Simulation summary

UZrC₂ [No. 166], neutral C monovacancy | DFT-r2SCAN | change of the net moment by a vacancy: 1.36 μB
Al₂WO₆ [No. 60], neutral O monovacancy | r2SCAN+U | change of the net moment by a vacancy: 0.00 μB
Mg2TiO4 [P4122], neutral O vacancy | DFT-r2SCAN | change of the net moment by a vacancy: 0.00 μB
Mg₂₄Pt₁₆Zn₉ [No. 160], neutral Pt monovacancy | DFT-PBEsol | change of the net moment by a vacancy: 0.00 μB